Compound; Symmetry; Case; Theory; Remark; Result
Si3N4/Al0.25Ga0.75N structure with polar interfaces; -; "N atom (bonded to 1 H at 1.02 Å and 2 Si at 1.75 to 1.81 Å; 2.7 Å from the defect's centre; 2.2 Å into the amorphous Si3N4 from the interface at the N face (000-1) of Al0.25Ga0.75N) at an N vacancy (charge 0; spin moment 1 μB; 3.7 Å into the amorphous Si3N4 from the interface at the N face (000-1) of Al0.25Ga0.75N) in a stack"; HSE06 ΔSCF; "atoms' shifts narrowly missed their lab check; one small model of the interface; the mean of any spin-split line; the carrier is trapped on other atoms nearby"; ΔE_B(N 1s) relative to the same atom in the defect-free system -0.05 eV
2H-MoS2; P6_3/mmc, hexagonal; complex of a N atom occupying a S lattice site and a W atom occupying a Mo lattice site, 2H polytype, at the measured lattice, charge -1, atom: N with 1 W at 2.01 Å and 2 Mo at 2.03 Å, part of the defect; r²SCAN ΔSCF; such values missed their lab check; "N 1s core-level binding energy shift relative to substitutional N on the S site in charge state -1 0.01 eV; initial-state contribution to the N 1s core-level shift relative to substitutional N on the S site in charge state -1 -0.05 eV; final-state contribution to the N 1s core-level shift relative to N on the S site in charge state -1 0.06 eV"
SiO2/Al0.25Ga0.75N structure with polar interfaces; -; "N atom (bonded to 1 Si at 1.74 Å, 1 Al at 2.00 Å and 2 Ga at 2.02 to 2.05 Å; bonded to the added Si; 1.3 Å into the Al0.25Ga0.75N from the interface at the metal face (0001) of Al0.25Ga0.75N) at a Ga dangling bond (backed by three N) with Si in place of the Ga (charge +2; 1.6 Å into the Al0.25Ga0.75N from the interface at the metal face (0001) of Al0.25Ga0.75N) in a stack"; r²SCAN ΔSCF on HSE06 geometries; "atoms' shifts narrowly missed their lab check; one small model of the interface"; ΔE_B(N 1s) relative to the same atom in the defect-free system 1.62 eV
bare β-Ga2O3(010); -; "N atom (bonded to 2 C and Si, and to Ga of the surface; one of 2 alike) of intact adsorbed SiMe2(NMe2)2, coverage 0.73 per nm²"; PBEsol ΔSCF on r²SCAN+rVV10 geometries; "not checked against measurements; the surface is metastable, as it has a lower form; at best metastable, as a reacted form is lower"; N 1s photoemission peak shift on the binding-energy scale, taking N coordinated to 2 C and one Si in vapor-phase SiMe2(NMe2)2 as zero 2.32 eV
wurtzite GaN; P63mc; Ca on Ga's site next to Sc on Ga's site, charge -1, atom: N with 2 Ga at 1.89 Å, 1 Sc at 2.00 Å and 1 Ca at 2.23 Å, 2.0 Å from the defect; PBEsol ΔSCF on r²SCAN geometries; such values missed their lab check; binding-energy shift of the N 1s photoemission peak from its position in the defect-free material -1.52 eV
clean Si(100)-p(2×2) surface with asymmetric dimers; -; "N atom (bonded to 2 C and Zr, and to Si of the surface; one of 2 alike) of intact adsorbed Zr(NEtMe)4, adsorbate coverage of 0.42 per nm²"; r²SCAN ΔSCF on r²SCAN+rVV10 geometries; "not checked against measurements; partly dissociated, with a bond stretched by over 18%"; "N 1s binding energy shift relative to N bonded to 2 C and Zr in gas-phase TEMAZ 1.47 eV; initial-state part of the N 1s shift (relative to N bonded to 2 C and Zr in gaseous Zr(NEtMe)4) 2.98 eV; final-state (screening) part of the N 1s shift (relative to N bonded to 2 C and Zr in gaseous Zr(NEtMe)4) -1.51 eV"
Si2N2O/Si(001) interface; -; "N atom (bonded to 3 Si at 1.69 to 1.78 Å; 4.3 Å from the defect's centre; 1.7 Å into the amorphous Si2N2O from the interface) at an N vacancy (charge +1; 0.7 Å into the amorphous Si2N2O from the interface) in a stack"; HSE06 ΔSCF; "atoms' shifts narrowly missed their lab check; one small model of the interface; atoms move off their sites; not converged with the cell's size"; ΔE_B(N 1s) referenced to the average line position inside the a-Si2N2O layer without the defect -0.20 eV
α-cristobalite SiO2(101) slab with single (Q3) silanols at a coverage of 4.9 nm⁻²; -; "N atom (in C4H12NO3Si; bonded to H, C and Si; accepting an H bond from O, donating an H bond to O) of the adsorbed product of the step O-SiH2(NHtBu)* + O3 → O-SiH(NHtBu)(OOOH)* (earlier: SiH2(NHtBu)2 binds at O-H and loses NHtBu as tBuNH2), adsorbate coverage of 0.61 per nm²"; PBEsol ΔSCF on r²SCAN+rVV10 geometries; "not checked against measurements; the product may have lower forms"; core-level N 1s binding-energy shift (relative to N bonded to H, C and Si in gaseous SiH2(NHtBu)2) 0.62 eV
SiO2 film on Si3N4; -; "N atom (bonded to 2 Si at 1.73 to 1.76 Å and 1 P at 1.76 Å; bonded to the added P; 1.9 Å into the amorphous Si3N4 from the interface) at a Si dangling bond (backed by three N) with P in place of the Si (charge 0; 2.1 Å into the amorphous Si3N4 from the interface) in a stack"; HSE06 ΔSCF; "atoms' shifts narrowly missed their lab check; one small model of the interface"; ΔE_B(N 1s) referenced to the average line position inside the a-Si3N4 layer without the defect 0.45 eV
bare β-Si3N4 (0001) surface; -; N atom (bonded to H and 2 Si, and to Si of the surface) of intact adsorbed SiMe3(NHSiMe3), adsorbate coverage of 0.67 per nm²; HSE06 ΔSCF on r²SCAN+rVV10 geometries; "not checked against measurements; the surface is metastable, as it has a lower form; at best metastable, as a reacted form is lower"; N 1s XPS binding-energy shift relative to N bonded to H and 2 Si in SiMe3(NHSiMe3) vapour 2.11 eV
pristine molybdenum (110) substrate; -; "N atom (in C8H21N2Si; bonded to H, C and Si, and to Mo of the surface; one of 2 alike) of reacted SiH2(NHtBu)2 (split into C8H21N2Si (on Mo) and H (on Mo)), adsorbate coverage of 0.65 per nm²"; PBEsol ΔSCF on r²SCAN+rVV10 geometries; "not checked against measurements; other products may be lower"; core-level N 1s binding-energy shift (relative to N bonded to H, C and Si in gaseous SiH2(NHtBu)2, after adding the adsorbate-free surface's work function) -0.23 eV
Si3N4 on Si(111); -; "N atom (bonded to 2 H at 1.03 to 1.04 Å and 2 Si at 1.82 to 1.83 Å; bonded to the added H; 3.0 Å into the amorphous Si3N4 from the interface) at interstitial H (charge +1; 3.3 Å into the amorphous Si3N4 from the interface) in a stack"; HSE06 ΔSCF; "atoms' shifts narrowly missed their lab check; one small model of the interface"; ΔE_B(N 1s) referenced to the average line position inside the a-Si3N4 layer without the defect 3.02 eV